DFT results

RPBE run on (001)-oriented Tl13Sb5O2 surface [P-1, no. 2] (remark: relaxed again to a c axis 13% longer than its try's) finished: adsorption energy of H by RPBE = 0.63 eV, adsorption energy of OH by RPBE = 0.47 eV, adsorption energy of H less that of OH by RPBE = 0.16 eV
RPBE run on (100)-oriented Ru5H surface [C2/m, no. 12] finished: adsorption energy of H by RPBE = 0.15 eV
RPBE run on C15 NbCo2 [Fd-3m], (111) surface finished: adsorption energy of H by RPBE = -0.76 eV, adsorption energy of N by RPBE = -1.60 eV, adsorption energy of H less that of N by RPBE = 0.84 eV
RPBE run on (001)-oriented Pd5Mn2I surface [P-4m2, no. 115], slab: large finished: adsorption energy of H by RPBE = 0.16 eV